First-principles data

formula & case & theory & Bader net atomic charge of the reacting C at the saddle point [e] & Bader net atomic charge of the reacting H at the saddle point [e] \\
\hline
clean (0001) surface of ruthenium & reaction [C4H8S]H* + RuO4 → [C4H8S]ORuO2(OH)* at a full inhibitor layer of butanethiol (bound by BuSH → C4H9S* + ½ H2; 5.7 per nm²), 1.57 nm² periodic slab model & r2SCAN+rVV10 & -0.06 & 0.52 \\